Simulation summary

amorphous oxide of In and Zn in the atomic ratio 5:1, O atom (bonded to 3 In and 1 Zn at 2.10 to 2.20 Å), defect-free, quenched sample 6 by r2SCAN meta-GGA (remark: such values missed their lab check; a learned potential made the glass; the sign means little, as η is near 1) => NQCC C_Q for ¹⁷O -1.20 MHz, quadrupole asymmetry parameter η 0.97
amorphous In-Ga-Zn-O (In:Ga:Zn = 3:1:1), O atom (bonded to 2 In, 1 Ga and 1 Zn at 1.86 to 2.17 Å), defect-free, quenched sample 8 by HSE06 on r²SCAN geometries (remark: such values missed their lab check; a learned potential made the glass) => NQCC C_Q for ¹⁷O 4.42 MHz
amorphous oxide of Ga and Zn in the atomic ratio 2:1, O atom (bonded to 2 Ga and 1 Zn; 3.39 Å from the defect) at interstitial H (charge -1; as a hydroxyl; nearest metals Ga at 2.4 Å, Zn at 2.4 Å, Zn at 2.5 Å, Ga at 3.0 Å and Ga at 3.4 Å) by LAK on r²SCAN geometries (remark: such values missed their lab check; a learned potential made the glass; metals trap two of the electrons; includes a lasting rearrangement of the glass) => NQCC C_Q for ¹⁷O 4.85 MHz